{"compound": "Nb2 Se9 V1", "space_group": "P-1, no. 2", "method": "r2SCAN+rVV10", "ρ_calc [g/cc]": 6.18, "decomposition energy ΔEd (compound minus competing phases) [meV per atom]": 37, "E_coh [eV/atom]": 4.28, "total DOS at the Fermi energy [per eV per atom]": 0.17}
{"compound": "C1 O2", "space_group": "P2_1, no. 4", "method": "optB86b-vdW", "calculated band gap [eV]": 5.18}
{"compound": "O9 P4", "space_group": "P2_1/m, no. 11", "method": "r2SCAN+rVV10", "calculated band gap [eV]": 5.24}
{"compound": "Cu5 I2 O12", "space_group": "C2/m, no. 12", "method": "r2SCAN+U", "formation energy [eV/atom]": -0.54}